NbCuAl (#107); PBEsol; bulk modulus B 161 GPa
Ta4W2Mo3 (P-3m1); HSE06; bulk modulus B 259 GPa
Mn2Fe3Co2 (C2/m); PBEsol; bulk modulus B 222 GPa
CaIr2SiGe (P4/nmm); MACE-MPA-0 (machine-learned potential); bulk modulus B 142 GPa
ordered Sc0.4In0.6N (#160); PET-OMAD-S (machine-learned potential); bulk modulus B 136 GPa
MnFe4Co (#156); MEAM (force field); bulk modulus B 176 GPa
HfTi2Si3 (#5); SevenNet-0 (machine-learned potential); bulk modulus B 131 GPa
Au3Ge2 (#2); PBEsol; bulk modulus B 111 GPa
CdAt2 (#166); rVV10; bulk modulus B 20 GPa
AlInB4SbAs5 (#8); PET-OMAD-S (machine-learned potential); bulk modulus B 92 GPa
Mo2Mn3Co (#166); PBEsol; bulk modulus B 306 GPa
Sc8Fe2In3Ga3 (I4/mmm); PET-OMat-S (machine-learned potential); bulk modulus B 79 GPa